Simulation summary

gaseous AlCl3(PH3), name: trichloro(phosphine)aluminium / ωB97M-V//ωB97X-D3(BJ) / weight of Cl-centered 3p orbitals in the vertical-ionization hole orbital: 100 % / r_rms (ionized orbital, vertical ionization): 2.3 Å
a-HfO₂ (6.7 OH/nm²), reaction Hf(NMe2)4 → HfC8H24N4(H)* (in which the surface's O-H bond parts, with what it took from the surface in brackets; Hf(NMe2)4 = tetrakis(dimethylamido)hafnium) at a full inhibitor layer of (dimethylamino)trimethylsilane (bound by SiMe3(NMe2) + H* → SiC3H9* + C2H7N; 2.5 per nm²), less one molecule per cell,, 1.19 nm² supercell / rev-vdW-DF2//r2SCAN+rVV10 (remark: not checked against measurements; one patch of a glass that a learned potential made) / adsorbed-product state energy with respect to the isolated reactants: -1.16 eV
amorphous In-Ga-Zn oxide (In:Ga:Zn = 5:1:3), O atom (bonded to 2 In and 2 Zn at 1.94 to 2.14 Å), defect-free, quenched sample 3 / r2SCAN with semicore states (remark: such values missed their lab check; a learned potential made the glass) / ¹⁷O quadrupole coupling constant (C_Q): 2.15 MHz
Si(110), with one H on each top Si atom, etch step (*Si)(*SiH)2SiH + HBr(g) → (*Si)(*SiH)2SiBr + H2(g) (HBr replacing H), 1.25 nm² cell / RPBE//r2SCAN+rVV10 (remark: r2SCAN+rVV10 missed its lab check on barriers) / activation energy from the adsorbed state: 1.34 eV / ΔE‡ measured from the separated reactants: 1.38 eV / reverse activation energy relative to the adsorbed products: 0.97 eV
monoclinic ZnGaInO₄ (space group P2/m), Ga–vacancy complex (GaZn–VIn), ordered-cation model, ground-state structure for each q / HSE (remark: not checked against measurements) / transition level ε(-/2-) measured from the VBM: 1.29 eV / pressure coefficient of the energy separation from the VBM up to the (-1/-2) level: -6 meV/GPa / linear pressure coefficient of E_CBM − ε(-1/-2): 29 meV/GPa
unmodified tantalum (110), ordered monolayer of the carboxylic acid C5H10O2 (R-COOH → RCOO* + ½ H2, R = butyl), molecules packed at 4.35 per nm², 1 to a cell / rev-vdW-DF2 (remark: not checked against measurements) / substrate work function before coating: 5.03 eV
N dangling bond (backed by three Ga) near the interface of Al₂O₃ on GaN(0001), 1.1 Å into the GaN from interface 2, the N face, (000-1), of GaN against Al2O3, total charge 0, reaction: among the atoms of N• + H2, a step that breaks N-H and forms N-H / r²SCAN (remark: one path at one site in one model; a more direct path may be much lower; not checked against measurements) / E_TS − E(DB⁰) − E(H₂, gas): 0.80 eV
CH overlayer on the Si-terminated (011) face of PtSi (b < a < c axis setting), surface cell area 1.58 nm² / optB88-vdW//rev-vdW-DF2 (remark: not checked against measurements; the surface itself rearranges; lies above a mixture of thinner and denser layers in rev-vdW-DF2) / mean formation energy per adsorbate at 2.5 per nm², against CH₄(g) and H₂(g): 1.89 eV / mean formation energy per adsorbate at 5.1 per nm², against CH₄(g) and H₂(g): 1.85 eV / mean formation energy per adsorbate at 8.9 per nm², against CH₄(g) and H₂(g): 1.91 eV
wurtzite GaN alloyed with Mg and Nb at 4.17% and 2.08% of the cation sites, respectively, zero pressure, single Ga₄₅Mg₂NbN₄₈ SQS realization, uniform (no nucleation or domain walls) switching through the layered hexagonal structure / GGA-PBEsol (remark: the same calculation in r2SCAN+rVV10 missed its lab check; real films switch at far lower fields) / intrinsic coercive field from the maximum slope of the switching path, forward: 35.6 MV/cm / intrinsic E_c from the steepest slope of the path (backward): 35.7 MV/cm
pristine RuAl(110), surface Al atom (bonded to 6 Ru and 2 Al, and to W of the adsorbate; 0.3 Å below the adsorbate-free surface's top heavy atom) beside intact adsorbed WCl5, surface coverage 1.00 nm⁻² / PBEsol ΔSCF on r2SCAN+rVV10 geometries (remark: its lab check passed, but had no case like this; at best metastable, as a reacted form is lower) / binding energy offset of the aluminum 2p3/2 photoemission peak from the substrate's own peak: -0.29 eV
CH₂C(CH₂)O* + O* -> CH₂C(CH)O* + OH* on Ru (101̄5) / harmonic transition-state theory on RPBE//rev-vdW-DF2 / log10 of the forward rate coefficient in s⁻¹ per surface site at 200 °C, for unit coverages of the reactants: -5.0 / log10 of the forward rate coefficient in s⁻¹ per surface site at 300 °C, for unit coverages of the reactants: -1.8 / log10 of the forward rate coefficient in s⁻¹ per surface site at 400 °C, for unit coverages of the reactants: 0.4 / log10(k_rev/s⁻¹) at 300 °C, per site at unit coverages: 0.5
Al₂SiO₅/GaN(0001) interface, Ga atom (bonded to 4 N at 1.89 to 1.95 Å; 1.7 Å into the GaN from the interface at the N face (000-1) of GaN) in a stack / HSE06 ΔSCF (remark: atoms' shifts narrowly missed their lab check; one small model of the interface) / Ga 2p XPS peak shift toward higher binding energy from the average position inside the GaN: 0.08 eV
4H-SiC, interstitial O atom (Oᵢ), overall spin moment 1 μB when the defect charge is -1, 0 μB when it is -2, metastable arrangement when it is -1 / HISS (remark: one charge is never the lowest (negative U)) / generalised configuration coordinate offset ΔQ between the -1 and -2 charge states: 2.46 amu^½ Å / largest atom displacement on changing charge state, -1/-2: 0.34 Å
Al2Ca (space group Fd-3m), Ca on Al's site paired with one Al vacancy / RPBE (remark: the same calculation in r2SCAN missed its lab check on diffusion in compounds) / migration barrier: 0.98 eV / activation energy for diffusion (formation + migration), stoichiometric crystal at 300 °C: 3.58 eV
gas-phase reaction TeH(NMe2) → Te + HNMe2 / ωB97M-V//PBE0-D3(BJ) (remark: not checked against measurements; spin-orbit coupling is treated only roughly) / ΔH_rxn at 298 K: 47.9 kJ mol⁻¹ / Gibbs free energy of reaction at 298 K and 1 bar: 11 kJ mol⁻¹ / Gibbs free energy of reaction at 500 K and 1 bar: -14 kJ mol⁻¹ / Gibbs free energy of reaction at 700 K and 1 bar: -37 kJ mol⁻¹
the aqueous conversion of [Cu(C6H5O7)(H2O)]²⁻ (roughly tetrahedral, singlet, ligand bound by 1 alcohol OH and 2 carboxyl O, protonated at coordinated alcohol O) to [Cu(C6H5O7)(H2O)2]²⁻ (tetrahedral, singlet, ligand bound by 1 alcohol OH and 1 carboxyl O, protonated at coordinated alcohol O), balanced by liquid water; ligand, in any protonation state: citrate / PBE0-D3(BJ)/SMD//B3LYP-D4 with no outer waters (remark: not checked against measurements) / standard ΔG at 25 °C: 7.6 kJ mol⁻¹
atomic Ni adsorbed on Al/Ni-terminated NiAl(110) precovered with 6.4 Al(CH3) per nm², surface cell area 0.94 nm² / rev-vdW-DF2 (remark: this method missed its lab check on clean surfaces) / formation energy referenced to solid Ni: -0.54 eV / ΔE_ads relative to the clean surface (positive = weaker adsorption): -1.50 eV
the product complex of the gas-phase reaction Zr(N(CH3)2)4 + SiH3NHSiH3 → Zr(N(SiH3)2)(N(CH3)2)3 + HN(CH3)2, singlet; second reactant: a molecular model of an imide bridge; surface modeled: silicon nitride / r2SCAN-D4//ωB97X-D3(BJ) (remark: not checked against measurements) / enthalpy relative to the separated reactants at 298 K: -92.6 kJ mol⁻¹
non-crystalline SiOₓ of composition x = 1.75 (Si₄₀O₇₀ cell), reaction Si-Si + HF → Si-F + H-Si of one molecule with one Si-Si bond, scission of a representative 2.38 Å Si–Si bond, attacked end attached to 3 O and 1 Si, leaving end to 3 O and 1 Si at 109°, 110° and 117° relative to the scissile bond / PBE0-D3(BJ) on r2SCAN+rVV10 geometries (remark: the same calculation in r2SCAN+rVV10 missed its lab check on reaction energies; the glass is a bond-switching model) / Δ_rE relative to the infinitely separated molecule and glass, negative if exoergic: -0.91 eV
Al(CH₃CH(CH₂)CH₃)Br₂(ad) dissociation to Al(CH₃CH(CH₂)CH₃)Br(ad) + Br(ad) over Al₃Ta(110) (Al termination) / r2SCAN+rVV10//rev-vdW-DF2 (remark: the same calculation in rev-vdW-DF2 missed its lab check; the top lies below the separated reactants or products) / activation energy from the adsorbed reactant: 0.37 eV / transition-state level on the energy profile, with the gas-phase reactant as zero: -1.97 eV
Nb4N3 (space group I4/mmm), dissolved Co, rich limits set by the pure elements or spontaneous vacancies, ignoring other compounds / PBEsol on r2SCAN geometries (remark: not checked against measurements) / equilibrium interstitial diffusion activation energy Q in the Nb-rich limit, measured from its lowest-energy site: 3.88 eV / equilibrium interstitial diffusion activation energy Q in the N-rich limit, measured from its lowest-energy site: 5.36 eV
SiF₂I₂* on the Si-terminated hexagonal MoSi₂(101̄1) surface / optB88-vdW//rev-vdW-DF2 (remark: the same calculation in rev-vdW-DF2 missed its lab check) / adsorbate binding energy (negative = attractive): -0.66 eV / formation energy w.r.t. HF(g) + SiH₄(g) + HI(g) + H₂(g): -4.56 eV
amorphous SiO₂ with 4.1 × 10¹⁴ F atoms/cm², etch step (*O)SiF3 + CH3F(g) → *OCH3 + SiF4(g) (CH3F breaking the last Si-O back bond; once the site has reacted with 1 HF), initial d(Si-F) = 1.56, 1.57, 1.57 Å and d(Si-O) = 1.61 Å at the reacting Si, 1.61 Å bond broken, cell area 1.45 nm² / rev-vdW-DF2//r2SCAN+rVV10 (remark: not checked against measurements; one patch of a glass that a learned potential made; one site of one small amorphous model; the surface is metastable, as it has a lower form) / adsorption energy E_ads before reaction (negative = exothermic): -0.13 eV / E(separated products) − E(separated reactants): -0.09 eV / rxn energy (sep. reactants → sep. products, best site found): -0.33 eV / energy of the adsorbed products relative to the separated reactants: -0.41 eV
a-InGaO (In:Ga = 2:1), O atom (bonded to 4 In; 3.70 Å from the defect) at an O vacancy (charge +2; the missing O was bonded to 3 In and 1 Ga; nearest metals Ga at 2.1 Å, In at 2.4 Å, In at 2.6 Å, Ga at 3.2 Å and In at 3.3 Å) / r²SCAN (remark: such values missed their lab check; a learned potential made the glass) / ¹⁷O quadrupole coupling constant (C_Q): 2.92 MHz / asymmetry η_Q of the quadrupole coupling tensor: 0.35
Si-terminated (021) surface of C49-TiSi₂ (indexed with a < c < b) with a layer of adsorbed Ti atoms, surface cell area 1.36 nm² / RPBE//rev-vdW-DF2 (remark: not checked against measurements; the surface itself rearranges; lies above a mixture of thinner and denser layers in rev-vdW-DF2) / average formation energy per adsorbed species at 7.4 per square nanometre, referred to solid titanium: -0.15 eV
wurtzite AlN(0001) film sandwiched between Al-terminated NiAl(001) electrodes under short-circuit conditions, thickness = 8 cation planes, misfit strain applied to the CsCl-type NiAl electrodes, abrupt interfaces and a single domain assumed / RPBE on r2SCAN+rVV10 geometries (remark: the same calculation in r2SCAN+rVV10 missed its lab check; the electrode is strained by up to 6.0%; includes any change in the interface's bonding) / ΔΦ_B for electrons (P away from electrode − P toward electrode): -0.88 eV
beta-Sn [010](301) STGB / r²SCAN (remark: not checked against measurements) / ideal brittle fracture energy of the perfect lattice on the GB planes: 0.97 J m-2
T-phase (P42/nmc) Hf₀.₅Zr₀.₅O₂ (101) film with 5 layers of metal ions and vacuum on both sides, 3.6 x 3.6 x 5.2 Å reference cell for hkl, interleaved Hf and Zr planes, top and bottom surfaces each with 3 NH₃ adsorbed per 45 Å² cell / PBEsol on r2SCAN+rVV10 geometries (remark: not checked against measurements) / relative energy of the parent bulk polymorph, referenced to bulk monoclinic P21/c: 106.6 meV per cation
substitutional C on one Si site 4.2 Å below the Si-terminated TaSi₂(101̄2) surface / BEEF-vdW on rescaled rev-vdW-DF2 geometries (remark: the same calculation in rev-vdW-DF2 missed its lab check on pure metals) / substitution energy of C for Si (C referenced to gas-phase CH₄ minus 2 H₂, Si to solid Si): 4.31 eV
the aqueous conversion of [Al(C4H3O6)(H2O)3] (octahedral, singlet, ligand bound by 1 alcohol O and 2 carboxyl O, protonated at alcohol O) to [Al(C4H4O6)(OH)(H2O)2] (octahedral, singlet, ligand bound by 1 alcohol OH and 2 carboxyl O, protonated at alcohol O and coordinated alcohol O), balanced by liquid water; ligand, in any protonation state: L-tartrate / r2SCAN-D4/SMD//B3LYP-D4 with no outer waters (remark: not checked against measurements) / standard ΔG at 25 °C: 10.0 kJ mol⁻¹
AlN(10-10), with one NH2 on each top Al and one H on each top N, Si atom (in C3H9Si; bonded to 3 C, and to N of the surface) of the adsorbed product of the step N-H* + SiMe3(NMe2) → N-SiMe3* + HNMe2, coverage 1.08 per nm² / PBEsol ΔSCF on r2SCAN+rVV10 geometries (remark: its lab check passed, but had no case like this; the product may have lower forms) / E_B(Si 2p3/2) (adsorbate-free surface E_vac = 0, calibrated to one experimental line): 104.59 eV
gas-phase reaction WO2F2 + H2 → WO2HF + HF / transition-state theory on CCSD(T)//PBE0-D3(BJ) (remark: not checked against measurements) / log10 of the pseudo-first-order rate coefficient (s⁻¹) at 200 °C under 100 Pa of the co-reactant: -11.7 / log10 of the pseudo-first-order rate coefficient (s⁻¹) at 300 °C under 100 Pa of the co-reactant: -9.0 / log10 of the pseudo-first-order rate coefficient (s⁻¹) at 400 °C under 100 Pa of the co-reactant: -7.1